Computed values

At the mBJ level, Pb₃ZnS₄ (Pmm2) shows a calculated E_g^dir of 1.235 eV.

At the r²SCAN level, Hf₃Pt₂NiAl₃ (P6̄2m) (uniaxial strain ε = +2.4% along [0001]) shows a mean transverse normal strain of -1.055 %.

At the rev-vdW-DF2 level, SnMoSe₄ (Cm) shows a near-Fermi-level density of states (DOS, window half-width ≈ 0.2 eV) of 0.449 states/eV per atom.

At the GLLB-SC level, beta-KrF2 (P42/mnm) (at 2 GPa) shows a hole conductivity effective mass (directional harmonic mean) of 1.632 m_0.

At the LDA level, D022 zirconium trialuminide (I4/mmm) shows a near-Fermi-level density of states (DOS, window half-width ≈ 0.2 eV) of 0.342 states/eV per atom and a mean Fermi speed of 5.893 10⁵ m/s.

According to GGA-PBEsol, Al₂Ga₂N₃As (P3m1) (uniaxial strain ε = -2.4% along [0001]) has a volume of 13.2 Å³ per atom.

According to vdW-DF-cx, Co6BGe2 (P-62m) has a near-Fermi-level density of states (DOS, window half-width ≈ 0.2 eV) of 1.102 states/eV per atom, a spin polarisation in the vicinity of the Fermi level of -46.18 % and a maximum local spin moment of 0.976 Bohr magnetons.

At the GGA-PBEsol level, ordered Si₀.₅Ge₀.₅S₂ (I4̄) (-3% equibiaxial strain in (100)) shows a m_e* of 0.69 m_0.

According to BEEF-vdW, TiTa₂NiSi₄ (Pmm2) (at 3 GPa) has a calculated bandgap energy of 0.00 eV.

At the HSE06 level, Cs₃Au₂I (C2/m) (chemically ordered, Immm) shows a calculated bandgap energy of 3.25 eV.

According to GGA-PBEsol, IrNi4CuAl4 (Cm) (+3% biaxial strain in the (100) plane) has a lattice parameter a of 13.41 Å, a cell length b of 3.992 Å, a lattice parameter c of 5.179 Å, a D_calc of 8.118 g/cm^3, a mean nearest-neighbour (NN) spacing of 2.446 Å and a shortest Cu nearest-neighbour distance of 2.449 Å.

According to HSE06, HgPb₃Se₂Te₂ (R3m) has a calculated bandgap energy of 0.97 eV.

At the GGA-PBEsol level, Ti₈Fe₆IrRh (I4/mmm) shows a volume of 13.0 Å³ per atom.

According to GGA-PBEsol, Ni₂GaS₃ (Cm) has a calculated bandgap energy of 0.00 eV.

At the GGA-PBEsol level, Cs₂CaMgAg₂S₄ (C222) shows a photon energy at which the absorption coefficient reaches 10 μm⁻¹ of 3.142 eV, a 589 nm reflectivity of 18.26 %, a refractive index at a wavelength of 589 nm of 2.492, an imaginary refractive index (589 nm) of 0.000, a refractive index at a wavelength of 193 nm of 1.662 and an imaginary refractive index (193 nm) of 1.314.

At the GAM level, ordered Mg₀.₁₂₅Hg₀.₅Zn₀.₃₇₅Se (P3m1) (remark: doubtful: it includes the strain energy of another functional's geometry) shows a ΔH_f of -0.28 eV per atom.